Formula & System & Functional & Remark & Result \\
\hline
rearranged form of bare monoclinic ZrO2(001), after replacing 5.6 O per nm² by 2 Cl each & reaction O(surface) + Cl2(g) → 2 Cl(surface) + 1/2 O2(g), 1.07 nm² cell & RPBE//r²SCAN+rVV10 & not checked against measurements; a rebuilt layer, which a real surface needn't reach & mean reaction energy between zero coverage and this coverage -0.14 eV \\
TS of the protolysis B(CH$_3$)$_3$(g) + PH$_3$(g) → CH$_3$B(CH$_3$)PH$_2$(g) + CH$_4$(g) & on the S = 0 spin surface & ωB97X-D3(BJ) & - & imaginary-mode wavenumber (magnitude) 1007 cm^-1; B–H bond length (additional bond between the reactants) 1.30 Å; Mayer bond order of the additional B–H bond between the two reactants 0.28; Hirshfeld charge of the first reactant fragment -0.10 e \\